DFT results

indium aluminum antimonide (InAl4Sb5) [R3m]
functional: PET-OMat-S (machine-learned potential)
enthalpy of formation: -0.13 eV atom⁻¹

WMo3SeTe7 [Pm], nanosheet, 2-layer
functional: vdW-DF-cx
vacuum work function: 4.49 eV

KAlGeO4 [P31c], Si substituting for Al, 25% Si
functional: r2SCAN0
theoretical max. energy gap near EF: 2.839 eV
theoretical gap between the highest occupied and lowest unoccupied levels: 2.356 eV
total spin moment ms of the cell: 0.999 μ_B
largest on-site spin moment: 0.274 μ_B

niobium vanadium silicide (NbV4Si3) [I4/mcm]
functional: DFT (r2SCAN)
lattice constant a: 9.497 Å
lattice parameter c: 4.821 Å
D_calc: 5.819 g cm⁻³
average distance from each atom to its closest neighbor: 2.453 Å
mean separation ⟨d⟩ between niobium and its 6 closest neighbors: 2.558 Å

bismuth telluride [R-3m], neutral bismuth self-interstitial, biaxially strained by -2.25% in the (0001) plane, cell of 35 atoms
functional: PBE+D3(BJ)
greatest distance moved by any host atom: 0.299 Å

ThTl3 [Pm-3m], (111) surface, 11.0 Å film
functional: DFT-PBEsol
vacuum work function: 3.76 eV

PbSnSTe [R3m], neutral tellurium vacancy defect, 28-atom supercell
functional: r2SCAN0
total spin moment ms of the cell: 0.000 μ_B
largest on-site spin moment: 0.000 μ_B

lanthanum aluminum gallium oxide (La4Al3GaO12) [R-3]
functional: PBE+D3
remark: doubtful: it includes the strain energy of another functional's geometry
mixing enthalpy with respect to R-3c LaGaO3 and R-3c LaAlO3: 5.107 meV atom⁻¹

NbAlN2 [P-3m1], (11-20) surface, 5.8 Å film
functional: DFT-PBEsol
theoretical electronic band gap: 0.00 eV

Ga2AlP3 [P3m1], neutral F interstitial, 24-atom cell
functional: DFT-PBE
remark: doubtful
total spin moment ms of the cell: 0.184 μ_B
largest on-site spin moment: 0.023 μ_B

magnesium zinc oxide (Mg3Zn2O5) [C2/m], substitutional copper impurity at the zinc site, site fraction 1/6
functional: hybrid DFT (HSE06)
theoretical gap between the highest occupied and lowest unoccupied levels: 2.725 eV
total spin moment ms of the cell: 1 μ_B
largest on-site spin moment: 0.758 μ_B

Na4MnN2S [P4/mmm], neutral sodium vacancy defect (10-fold site), supercell size: 32 atoms, reference: pure elements
functional: DFT-PBEsol
formation enthalpy: 0.31 eV